Computed values

With HSE06 (VASP, on relaxed structures, fock grid: Normal, hybrid on mesh: True), we obtain for S hopping along Si⁰-Si²⁺-O at a Si(001)/SiO2 interface, model B (entry 45: Si-Si 2.33 Å, Si-O-Si 149°) a migration barrier of 2.72 eV.
With HSE06 (VASP, on a learned potential's structure, mesh: 2), we obtain for Si hopping along O-Si⁴⁺-O at a Si(110)/SiO2 interface, model D (around 28: Si-O-Si 158° and 135°) a migration barrier of 0.77 eV.
Calculations on a Σ27(115) copper grain boundary with sulfur occupying interstice 1 and sulfur replacing the host atom at the spacious site in a cell enlarged by a factor of 2 with r²SCAN (VASP, on a learned potential's structure, coarse mesh) yield a segregation energy per defect of -0.97 eV.
With r²SCAN (our DFT code, on VASP's structure, k points: 4, spin orbit: False), we obtain for substitutional As on Si site 2 (2 Ge and 2 Si neighbors) in layer 3 of the a-Ti$_{0.50}$(Si,Ge)0.50/Si$_{0.5}$Ge$_{0.5}$ interface (sample 12) a segregation energy from the bulk of -0.67 eV and a shift of the electron barrier of -0.850 eV.
Calculations on the aluminum impurity occupying germanium site 4 in plane 3, surrounded by 3 Ge and 1 Si, at an amorphous Ti$_{0.62}$(Si,Ge)0.38 contact on Si$_{0.5}$Ge$_{0.5}$ (sample 2) with DFT (r2SCAN) yield a volume added by the dopant of -1.35 Å³, an energy left once the dopant is taken out of 0.0013 eV and a volume change left once the dopant is taken out, in size of 0.24 Å³.
With HSE06 (CP2K, on relaxed structures, cutoff ry: 1200, mesh: 1, test path: True), we obtain for boron moving along Si³⁺–O–Si³⁺ bridge no. 21 (bond angle 139°) at the interface between (110) silicon and SiO$_2$ (model E, charge state q = +1) a migration barrier of 1.57 eV.
With LDA (CP2K, unrelaxed, basis: double-ζ polarised, grid ry: 600, mesh ang: 28, reach ang: 12, transmission mesh ang: 130), we obtain for the Σ9(114) GB in Mo a specific resistance of 0.878 fΩ m².
With HSE06 with spin–orbit coupling, we obtain for Ga substituting for Si in plane 2 (site 3, 4 Si neighbors) at the a-Ni$_{0.50}$Si$_{0.50}$/Si interface, sample 4 a segregation energy from the bulk of -0.39 eV and a shift of the electron barrier of 0.264 eV.
With the mean of r²SCAN and BEEF-vdW, we obtain for O/Pd(111) at +10% strain a O adsorption energy at 1/4 ML of -1.46 eV, a O adsorption energy from 1/4 to 1/2 ML of -1.03 eV, a O adsorption energy from 1/2 to 1 ML of -0.22 eV, a change in work function at 1/4 ML of 0.57 eV, a upright O vibration at 1/4 ML of 304 cm⁻¹ and an energy of swapping the top two layers under oxygen of 0.00 eV/atom.
Calculations on the formation of H$_3$Si–Al(CH$_3$)–OH from Al(CH$_3$) and H$_3$Si–OH by insertion with CCSD(T) (PySCF, basis: cc-pV(T+d)Z) yield a reaction energy of -162.79 kJ/mol.
Calculations on Si(110)/SiO$_2$ interface model C with one Ge atom hopping along Si(1+)-Si(2+)-O (entry #38, Si-Si distance 2.36 Å, Si-O-Si angle 139 degrees) with hybrid DFT (HSE06) yield a formation energy relative to the atom in crystalline Si of 3.30 eV, an energy change in the hop of -0.240 eV and a migration barrier of 0.39 eV.
Calculations on the Σ13(320) boundary of Rh with C segregated to the compact substitutional site with r²SCAN (CP2K, on a learned potential's structure, mesh ang: 28, transmission mesh ang: 130) yield a specific resistance of 0.387 fΩ m².
With LDA (CP2K, unrelaxed, basis: double-ζ polarised, mesh ang: 28, reach ang: 12, transmission mesh ang: 130), we obtain for a (11-23) grain boundary in Ru a specific resistance of 0.65 fΩ m².
Calculations on substitutional Ga on Si site 1 (2 Ge and 2 Si neighbors) in layer 3 of the a-Ti$_{0.50}$(Si,Ge)0.50/Si$_{0.5}$Ge$_{0.5}$ interface (sample 3) with DFT (r2SCAN) yield a volume added by the dopant of -4.83 Å³, an energy left once the dopant is taken out of 0.0012 eV and a volume change left once the dopant is taken out, in size of 0.19 Å³.
With hybrid DFT (HSE06), we obtain for S diffusion via Ge (replacing Si⁰) → Si²⁺ → O in Si(111)/SiO$_2$ interface model C (entry 45, d(Si–Si) = 2.42 Å, ∠Si–O–Si = 139°) a formation energy relative to the atom in crystalline Si of -2.66 eV, an energy change in the hop of 2.41 eV and a migration barrier of 3.67 eV.
Calculations on O moving by the Si⁰-Si²⁺-O route (entry no. 30, 2.39 Å Si-Si bond, 141° Si-O-Si bridge) in model A of the SiO$_2$-on-Si(001) interface with +3.0% applied strain with r²SCAN (CP2K, on a learned potential's structure, repeats: 2x2x1) yield an energy change in the hop of 4.92 eV.
Calculations on a (10$\bar{1}$1) GB in Ru with C inserted in interstice 1 with r²SCAN (CP2K, on a learned potential's structure, mesh ang: 28, transmission mesh ang: 130) yield a specific resistance of 0.626 fΩ m².
With r²SCAN (our DFT code, on a learned potential's structure, coarse mesh), we obtain for a Σ5(210) grain boundary in Mo with O at interstitial site 1, S at interstitial site 2 and a vacancy at the loose site (2-fold supercell) a segregation energy per defect of -2.06 eV.
Calculations on substitutional Ga on Si site 1 (2 Ge and 2 Si neighbors) in layer 3 of the a-Ni$_{0.50}$(Si,Ge)0.50/Si$_{0.5}$Ge$_{0.5}$ interface (sample 1) with HSE06 with spin–orbit coupling yield a segregation energy from the bulk of -0.4 eV and a shift of the electron barrier of 0.425 eV.
With HSE06 (CP2K, on relaxed structures, arrangements: 3), we obtain for P hopping along Si²⁺-O-Si²⁺ at a Si(001)/SiO2 interface, model B (across 8: Si-O-Si 138°) a formation energy relative to the atom in crystalline Si of 2.17 eV.
With CCSD(T) at the basis limit, we obtain for the formation of H$_3$Si–Al(CH$_3$)–SiH$_2$F from Al(CH$_3$) and H$_3$Si–SiH$_2$F by insertion an insertion barrier of 58.48 kJ/mol and a reaction energy of -105.99 kJ/mol.
Calculations on P for Si in plane 2 (site 3, with 1 Ti, 2 Ge and 2 Si as neighbours) at a contact of amorphous Ti0.62(Si,Ge)0.38 on Si0.5Ge0.5, sample 2 with HSE06 with spin–orbit coupling yield a segregation energy from the bulk of -0.75 eV and a shift of the electron barrier of -0.199 eV.
With DFT (r2SCAN), we obtain for Se for Ge in plane 4 (site 7, with 1 Ge and 3 Si as neighbours) at a contact of amorphous Ti0.50(Si,Ge)0.50 on Si0.5Ge0.5, wide sample 3 a volume added by the dopant of 14.2 Å³, an energy left once the dopant is taken out of 0.00087 eV and a volume change left once the dopant is taken out, in size of 0.083 Å³.
Calculations on O adsorbed on monolayer Pt on Ru(0001) after exposure to 1000 L of O$_2$ at 450 K with the mean of r²SCAN and BEEF-vdW yield an adsorption energy of the last O atoms of -0.37 eV and a mean O adsorption energy of -0.31 eV.
Calculations on oxygen on Ir(111) at +5% strain with RPA (VASP) yield a O adsorption energy at 1/4 ML of -1.65 eV and a O adsorption energy from 1/4 to 1/2 ML of -1.39 eV.
With HSE06 with spin–orbit coupling, we obtain for In_Si at the a-Co$_{0.50}$Si$_{0.50}$/Si contact (sample 1, plane 1, site 2, neighbours: 3 Co, 4 Si) a segregation energy from the bulk of -0.93 eV and a shift of the electron barrier of -0.01 eV.
With hybrid DFT (HSE06), we obtain for As hopping along O-Si⁴⁺-O at a Si(111)/SiO2 interface, model A (around 8: Si-O-Si 131° and 117°) a formation energy relative to the atom in crystalline Si of 3.77 eV, an energy change in the hop of -0.550 eV and a migration barrier of 0.14 eV.
With r²SCAN (VASP, relaxed, spin orbit: False, test path: True), we obtain for the O-Si(IV)-O hopping route for selenium at the Si(001)/SiO$_2$ boundary strained to -0.1% (structure A, around site #21, 144° and 139° Si-O-Si angles) a migration barrier of 0.88 eV.
Calculations on a Σ13(320) GB in Cu with PET-MAD (a learned potential) yield a boundary energy of 0.831 J/m² and an excess volume of 0.247 Å.
Calculations on a Σ13(134) GB in Rh containing an interstitial F impurity in cavity 2 with r²SCAN (VASP, on a learned potential's structure, cutoff ev: 450, mesh ang: 32, semicore: True) yield a segregation energy per defect of -2.42 eV.
Calculations on H diffusion hop via Si⁰–Si³⁺–O at the SiO$_2$/Si(001) interface (model B, entry 54, d(Si–Si) = 2.34 Å, ∠Si–O–Si = 153°) with HSE06 (CP2K, on relaxed structures) yield a formation energy relative to the atom in crystalline Si of -0.02 eV.
With DFT (r2SCAN), we obtain for the (0001) twist boundary (Σ7 CSL) of Ru decorated with O in interstitial position 1 and S on the large-volume host site a segregation energy per defect of -1.67 eV, a boundary energy of -0.0200 J/m², an excess volume of 0.476 Å and a specific resistance of 0.704 fΩ m².